compound	symmetry	system	functional	remark	calculated band gap [eV]
Pt-Al compound Pt2Al	Pnma, no. 62	(100) surface, 8.1 Å film	DFT (r2SCAN)	-	0.00
rubidium rhenium chloride (Rb2ReCl6)	Fm-3m, no. 225	(111) surface, 5.7 Å film	DFT (r2SCAN)	not the ground state	2.01
Cd3Zn2S3Te2(010) surface	Cm, no. 8	8.3 Å film	hybrid DFT (HSE06)	-	2.64
calcium zinc arsenide (CaZnAs)	C2/m, no. 12	-	hybrid DFT (HSE06)	-	0.83